Simulation summary

RPBE run on bulk diffusion of Ta in Rh (remark: the same calculation in r2SCAN missed its lab check) finished: activation energy including any defect formation = 3.45 eV
DFT (PBEsol) run on F transport along the (11-21)/[1-100] symmetric tilt grain boundary in hexagonal close-packed Ru (remark: the same calculation in r2SCAN missed its lab check) finished: activation energy including any defect formation (along [1-100]) = 2.25 eV, activation energy including any defect formation (along [11-2-6]) = 2.25 eV, activation energy in the easiest direction minus the bulk's = 0.32 eV, activation energy in the easiest direction minus the bulk's, plus the segregation energy = -0.84 eV